DFT results

[r2SCAN] CaCo₄P₂ [P4₂/mnm]: a = 7.031 Å, unit cell dimension c = 3.471 Å
[r2SCAN] (100)-oriented Al₆PAs₅ surface [C2], 17.9 Å slab: E_vac − E_VBM = 5.67 eV